First-principles data

formula; system; theory; remark; reverse activation barrier from the separately adsorbed products [eV]; E_TS(covered) − E_TS(clean), both relative to the gas phase [eV]
MoO₂(ads) → MoO(ads) + O(ads) on Mo(321) at a Si precoverage of 16.2 nm⁻²; surface cell area 1.11 nm²; RPBE//rev-vdW-DF2; "the barrier may be far too high, as the path may not begin at the reactant's lowest pose; the saddle has no imaginary mode on a rigid slab"; 1.61; 1.92